Computed values

## hexagonal strontium nickelate
PBEsol+DMFT results
largest screened d-shell local moment in the paramagnetic phase: 0.000 μ_B
instantaneous d-shell moment (maximum over sites): 1.176 μ_B

## Cr3Co (space group Pm-3n)
PBEsol+DMFT results
largest screened d-shell local moment in the paramagnetic phase: 0.370 μ_B
instantaneous d-shell moment (maximum over sites): 2.010 μ_B
quasi-particle mass in units of the bare band mass: 1.491

## Co4NiAl3 (space group P4mm), applied [001]–[100] shear of +2.25%
PBEsol+DMFT results
largest screened d-shell local moment in the paramagnetic phase: 1.155 μ_B
instantaneous d-shell moment (maximum over sites): 1.710 μ_B
quasi-particle mass in units of the bare band mass: 2.968

## CrAs2 (space group Pnn2), at 10 GPa
PBEsol+DMFT results
largest screened d-shell local moment in the paramagnetic phase: 2.360 μ_B
instantaneous d-shell moment (maximum over sites): 2.792 μ_B

## CrAg5 (space group Cmmm)
PBEsol+DMFT results
largest screened d-shell local moment in the paramagnetic phase: 4.561 μ_B
instantaneous d-shell moment (maximum over sites): 4.612 μ_B

## CrGeAl2 (space group I4/mmm), applied [100]–[001] shear of +5.4%
PBEsol+DMFT results
largest screened d-shell local moment in the paramagnetic phase: 1.828 μ_B
instantaneous d-shell moment (maximum over sites): 2.570 μ_B

## CrWMn2Rh12 (space group I4/mmm)
PBEsol+DMFT results
largest screened d-shell local moment in the paramagnetic phase: 3.675 μ_B
instantaneous d-shell moment (maximum over sites): 3.836 μ_B

## BaSrLiRuO6 (space group F-43m)
PBEsol+DMFT results
largest screened d-shell local moment in the paramagnetic phase: 0.449 μ_B
instantaneous d-shell moment (maximum over sites): 1.743 μ_B
quasi-particle mass in units of the bare band mass: 1.228

## Co3Ni5 (space group P4/mmm)
PBEsol+DMFT results
largest screened d-shell local moment in the paramagnetic phase: 1.049 μ_B
instantaneous d-shell moment (maximum over sites): 1.671 μ_B
quasi-particle mass in units of the bare band mass: 2.398

## CuFeS2 (space group I-4)
PBEsol+DMFT results
largest screened d-shell local moment in the paramagnetic phase: 2.247 μ_B
instantaneous d-shell moment (maximum over sites): 2.678 μ_B

## LiCa2RuO6 (space group I4/m), +1.6% uniaxial strain along [110], other dimensions held
PBEsol+DMFT results
largest screened d-shell local moment in the paramagnetic phase: 0.525 μ_B
instantaneous d-shell moment (maximum over sites): 1.752 μ_B
quasi-particle mass in units of the bare band mass: 1.357

## Mn3Cu2Mg3 (space group Immm)
PBEsol+DMFT results
largest screened d-shell local moment in the paramagnetic phase: 3.661 μ_B
instantaneous d-shell moment (maximum over sites): 3.747 μ_B

## La3Cu2O7 (space group I4/mmm), lattice fixed to that of La3Pd2O7
PBEsol+DMFT results
largest screened d-shell local moment in the paramagnetic phase: 0.236 μ_B
instantaneous d-shell moment (maximum over sites): 0.947 μ_B
quasi-particle mass in units of the bare band mass: 1.883

## D022 NbAl3 (space group I4/mmm), +0.75% shear strain between [100] and [001]
PBEsol+DMFT results
largest screened d-shell local moment in the paramagnetic phase: 0.059 μ_B
instantaneous d-shell moment (maximum over sites): 1.700 μ_B
quasi-particle mass in units of the bare band mass: 1.084

## Ti4IrCo (space group P4/mmm), applied [100]–[001] shear of +3.6%
PBEsol+DMFT results
largest screened d-shell local moment in the paramagnetic phase: 0.249 μ_B
instantaneous d-shell moment (maximum over sites): 1.647 μ_B
quasi-particle mass in units of the bare band mass: 1.266

## NbPt4Se8Te2 (space group P3m1)
PBEsol+DMFT results
largest screened d-shell local moment in the paramagnetic phase: 0.361 μ_B
instantaneous d-shell moment (maximum over sites): 1.788 μ_B
quasi-particle mass in units of the bare band mass: 1.153